Relaxed structures from a DFT study of the reaction O-H* + HfI4 → O-HfI3* + HI (first ligand exchange) on hydroxylated α-Al2O3(0001), with 15.3 bridging OH per nm²

They can include metastable forms and reference structures, such as a clean host or a free molecule. Learned potentials proposed many of the starting structures, and made any amorphous part.

A slab (Al49H20HfI3O84), relaxed in r2SCAN+rVV10 with the first 35 atoms held:
157
Lattice="12.5758 0 0 -6.2879 10.891 0 0 0 25" pbc="T T F"
Al 0.001 0 6
Al 8.085 1.556 6
Al 3.594 3.112 6
Al -0.897 4.668 6
Al 7.187 6.224 6
Al 2.696 7.78 6
Al -1.796 9.335 6
O 11.002 0.59 6.137
O 1.299 1.069 6.137
O 3.871 1.453 6.137
O 6.511 2.146 6.137
O 9.383 2.625 6.137
O -0.621 3.009 6.137
O 2.019 3.702 6.137
O 4.892 4.181 6.137
O 7.464 4.565 6.137
O -2.472 5.258 6.137
O 0.401 5.737 6.137
O 2.972 6.121 6.137
O 5.612 6.814 6.137
O -4.091 7.293 6.137
O -1.519 7.677 6.137
O 1.121 8.369 6.137
O 3.994 8.848 6.137
O 6.565 9.233 6.137
O -3.37 9.925 6.137
O -0.498 10.404 6.137
O 2.074 10.789 6.137
Al 5.391 1.038 7.002
Al 0.899 2.594 7.002
Al 8.984 4.149 7.002
Al 4.492 5.705 7.002
Al 0.001 7.261 7.002
Al -4.49 8.817 7.002
Al 3.594 10.373 7.002
Al 2.695 0.516 7.281
Al 10.779 2.073 7.281
Al 6.292 3.63 7.281
Al 1.796 5.187 7.277
Al -2.695 6.744 7.281
Al 5.392 8.299 7.282
Al 0.899 9.857 7.281
O 4.278 0.069 8.281
O 6.79 0.562 8.28
O 9.599 0.934 8.279
O -0.214 1.62 8.282
O 2.298 2.116 8.276
O 5.11 2.492 8.278
O 7.87 3.177 8.284
O 10.383 3.667 8.278
O 0.614 4.045 8.281
O 3.376 4.732 8.282
O 5.889 5.223 8.28
O 8.7 5.598 8.28
O -1.116 6.291 8.276
O 1.399 6.785 8.279
O 4.204 7.153 8.279
O 6.973 7.843 8.277
O -3.091 8.339 8.275
O -0.284 8.714 8.281
O 2.476 9.404 8.279
O 4.992 9.893 8.277
O -4.774 10.266 8.275
Al 3.602 3.105 9.135
Al -0.909 4.667 9.145
Al 2.695 7.788 9.148
Al 8.089 1.557 9.159
Al 7.191 6.223 9.153
Al -1.802 9.339 9.156
Al -6.284 10.882 9.156
Al 5.397 1.035 9.618
Al 0.892 2.572 9.606
Al 8.979 4.149 9.622
Al 4.502 5.709 9.606
Al -0.014 7.284 9.602
Al -4.489 8.814 9.615
Al 3.595 10.379 9.615
O 0.203 5.642 10.441
O 5.803 6.706 10.448
O 8.364 0.129 10.462
O 11.191 0.478 10.466
O 1.119 0.952 10.458
O 3.868 1.676 10.457
O 6.694 2.041 10.476
O 9.206 2.524 10.476
O -0.604 3.232 10.475
O 2.203 3.593 10.458
O 4.688 4.081 10.484
O 7.457 4.788 10.471
O -2.28 5.136 10.471
O 2.961 6.336 10.464
O 8.306 7.181 10.465
O -1.527 7.901 10.459
O 1.307 8.251 10.48
O 3.81 8.736 10.452
O 6.568 9.452 10.462
O -3.181 9.81 10.465
O -0.674 10.295 10.467
Al 1.764 5.188 11.239
Al 2.7 0.5 11.403
Al 10.79 2.066 11.408
Al 6.292 3.633 11.419
Al -2.695 6.734 11.397
Al 5.401 8.295 11.398
Al 0.913 9.871 11.4
Al 12.56 0.007 11.731
Al 8.071 1.59 11.737
Al 3.581 3.101 11.696
Al -0.886 4.654 11.727
Al 7.161 6.244 11.721
Al 2.709 7.824 11.727
Al -1.795 9.339 11.729
O -1.279 6.218 12.525
O 4.226 7.313 12.522
O 6.935 0.458 12.605
O 9.609 1.109 12.576
O -0.416 1.527 12.62
O 2.425 2.019 12.553
O 5.093 2.683 12.583
O 7.652 3.104 12.634
O -1.991 3.546 12.642
O 3.154 4.696 12.648
O 5.994 5.134 12.575
O 8.69 5.768 12.591
O 6.768 7.763 12.616
O -2.938 8.221 12.604
O -0.24 8.871 12.573
O 2.284 9.335 12.611
O 5.128 9.775 12.587
O -4.764 10.44 12.579
O -2.214 10.863 12.618
H 4.819 0.591 12.672
H 0.353 2.113 12.693
H 8.382 3.742 12.697
O 0.677 4.354 12.65
H 3.947 5.283 12.669
O 1.569 6.698 12.685
H 0.673 7.105 12.668
H 7.512 8.387 12.654
H 3.04 9.945 12.664
H 7.275 0.194 13.464
H 9.779 1.333 13.491
H 2.6 1.836 13.483
H 5.256 2.852 13.512
H -1.603 3.257 13.473
H 6.191 4.964 13.5
H 8.76 6.052 13.504
H -1.375 6.229 13.485
H 4.372 7.356 13.474
H -2.663 8.063 13.51
H -0.111 9.091 13.498
H 5.409 9.504 13.465
H -4.613 10.682 13.494
Hf 1.655 5.054 14.19
I 1.466 2.738 15.743
I 3.916 6.046 15.662
I -0.237 6.51 15.704
